{"compound": "Sc₃AuAl₂", "system": "(110)-oriented slab, thickness ~10 Å, Ga replacing the outermost Al atoms", "method": "HISS+SOC", "calculated VBM–CBM gap [eV]": 0.00}
{"compound": "PdP₂S₆", "space_group": "C2, monoclinic", "system": "2D form, 1-layer", "method": "PBEsol+DMFT", "calculated VBM–CBM gap [eV]": 1.04}